With r2SCAN+U, we obtain for BeV$_2$O$_4$ (beryllium vanadium oxide) [P2$_1$/c] a largest atom-resolved magnetic moment of 1.58 μ_B, a magnetisation μ$_{0M}$ of 0.71 T and an E(lowest non-FM order) − E(FM) of 1 meV per magnetic atom.
Calculations on TiNbVMoC4 [P3m1] with r2SCAN meta-GGA yield a formation energy of -0.5 eV atom⁻¹.